Calculations on Ca2Ir2In3 (C2/m) with DFT (r2SCAN) yield a states at the Fermi level of 0.44 per eV per atom.
Calculations on La12MgCu5 (Immm) with DFT (r2SCAN) yield a states at the Fermi level of 1.25 per eV per atom.
Calculations on CsNa2WBr8 (P-1) with r2SCAN+U+rVV10 yield a net moment of 0.08 μB per atom.
Calculations on Hf2TaRh5 (Pbam) with DFT (r2SCAN) yield an electrons per atom (filled shells, Hf 5d) of 2.8, a band centre from the Fermi level (filled shells, Hf 5d) of -3.34 eV, an electrons per atom (filled shells, Ta 5d) of 3.6, a band centre from the Fermi level (filled shells, Ta 5d) of -3.66 eV, an electrons per atom (filled shells, Rh 4d) of 8.3 and a band centre from the Fermi level (filled shells, Rh 4d) of -3.13 eV.
With DFT (r2SCAN), we obtain for Hf3Mn2Ga (P4/mmm) a states at the Fermi level per eV per atom of its element (Hf 5d) of 0.30, a states at the Fermi level per eV per atom of its element (Mn 3d) of 0.72, a states at the Fermi level per eV per atom of its element (Ga 4s) of 0.006 and a states at the Fermi level per eV per atom of its element (Ga 4p) of 0.25.
With r2SCAN+U, we obtain for Na2NiVF7 (Imma) an electron mass (along b) of 25 m_e.
With r2SCAN+U+rVV10, we obtain for K3TlMn2Br9 (P-3m1) a net moment of 0.00 μB per atom.
Calculations on Tl2InSbCl6 (R3) with r2SCAN+rVV10 shifted to the HSE06 gap yield an onset of direct absorption at 1 per μm of 3.08 eV, a calculated onset above band gap of 0.27 eV, an onset of direct absorption at 10 per μm of 3.10 eV, a direct absorption at 589 nm of 0.00 per μm and an efficiency of an ideal solar cell 0.5 μm thick by direct absorption of 3.3 %.
With DFT (r2SCAN), we obtain for Ni2AuZn (P4/mmm) a sizes of spin moments (with spin-orbit coupling, Ni) of 0.40 μB and a net spin moment (with spin-orbit coupling) of 0.72 μB per formula unit.
Calculations on Ba3O (Cmme) with r2SCAN+rVV10 yield a resistivity times mean free path along worst axis of 124 ×10⁻¹⁶ Ω m² and a spin polarisation of current of -4 %.
Calculations on CaCu2Sn2 (C2/m) with DFT (r2SCAN) yield a mean Bader basin volume (Ca) of 15.1 Å³, a mean Bader basin volume (Cu) of 17.2 Å³ and a mean Bader basin volume (Sn) of 28.0 Å³.
Calculations on CaBi2OsO8 (P2/m) with hybrid DFT (HSE06) yield a calculated least direct gap of 0.36 eV, a calculated band gap with spin-orbit coupling of 0.20 eV and a calculated least direct gap with spin-orbit coupling of 0.33 eV.
With DFT (r2SCAN), we obtain for Sc8PtAg2 (C2/m) an energy of formation of -0.36 eV per atom.
With hybrid DFT (HSE06), we obtain for SnV3O9 (Cc) a calculated least direct gap of 1.89 eV and a calculated band gap with spin-orbit coupling of 1.79 eV.
With r2SCAN shifted to the HSE06 gap, we obtain for Ag5PdF8 (I-4) a refractive index at 589 nm (across c) of 0.88 and a refractive index at 589 nm (along c) of 1.18.
With DFT (r2SCAN), we obtain for La3IrSn2 (Pnma) a plasma frequency of 0.95 eV, a rms Fermi velocity of 2.35 ×10⁵ m/s, a resistivity times mean free path of 138 ×10⁻¹⁶ Ω m², a lowest plasma frequency of 0.57 eV, a highest plasma frequency of 1.33 eV and a resistivity times mean free path along best axis of 79.7 ×10⁻¹⁶ Ω m².
Calculations on Sb2Se3 (P21/m) with r2SCAN+rVV10 yield a mean Bader basin volume (Sb) of 23.3 Å³ and a mean Bader basin volume (Se) of 31.4 Å³.
Calculations on Ba4Ni3C5 (C2/m) with DFT (r2SCAN) yield a mean Bader charge (Ba) of 1.28 e, a mean Bader charge (Ni) of -0.12 e and a mean Bader charge (C) of -0.95 e.
Calculations on Ni4TiS4 (I-42m) with DFT (r2SCAN) yield a largest spin moment within a sphere of 0.34 μB.
Calculations on C30H22N2O2S4 (P-1) with r2SCAN+rVV10 yield an electron density of states mass of 12 m_e, an effective density of conduction states at 300 K of 9.9e+20 per cm³, a distance to the next conduction band of 0.88 eV, a hole mass of 3.6 m_e, a hole density of states mass of 3.0 m_e and an effective density of valence states at 300 K of 1.3e+20 per cm³.
Calculations on CaAsP (C2) with DFT (r2SCAN) yield an energy above hull of 60 meV/atom, a cohesive energy of 3.64 eV/atom and a density of 3.53 g/cm³.
With DFT (r2SCAN), we obtain for Mo4N3 (Imm2) an interband ε2 (3 eV) of 18 and an interband ε2 (5 eV) of 13.
Calculations on Sc3CuSe (C2/m) with DFT (r2SCAN) yield a volume of 19.8 Å³ per atom.
With DFT (r2SCAN), we obtain for KBaCoH6 (F-43m) a distance to the next valence band of 0.00 eV.
Calculations on LaZn2Ge (P4/mmm) with DFT (r2SCAN) yield a calculated band gap of 0.00 eV.
Calculations on Y4MgRu2Cu (R-3m) with DFT (r2SCAN) yield a wavelength (dip in reflectance) of 560 nm and a reflectance (dip in reflectance) of 47 %.
Calculations on Co12Pt17 (I-43m) with DFT (r2SCAN) yield a states at Fermi level with spin-orbit coupling of 0.73 per eV per atom and a cohesive energy with spin-orbit coupling of 5.00 eV/atom.
With r2SCAN+rVV10, we obtain for Sr4Pt (Cmce) an elastic constant (C11) of 38.5 GPa, an elastic constant (C12) of 8.7 GPa, an elastic constant (C13) of 11.3 GPa, an elastic constant (C22) of 31.6 GPa, an elastic constant (C23) of 6.8 GPa and an elastic constant (C33) of 34.0 GPa.
Calculations on WFePd4 (P4/mmm) with DFT (r2SCAN) yield a sizes of spin moments (with spin-orbit coupling, Fe) of 3.36 μB.
Calculations on AuSbS2 (P-1) with r2SCAN+rVV10 yield a band centre from the valence band top (filled shells, S 3p) of -2.94 eV.
Calculations on VPt5Ge (P4/mmm) with DFT (r2SCAN) yield a unscreened plasma energy of free electrons of 3.79 eV, a least unscreened plasma energy over polarisations of 2.78 eV, a lowest plasmon of 22.97 eV, a sunlight absorbed by an opaque piece of 40 %, a daylight through a 10 nm film of 10 % and a width of hyperbolic range of 0.00 eV.
With DFT (r2SCAN), we obtain for TaFe2Pt8 (C2/m) a volume of 15.0 Å³ per atom.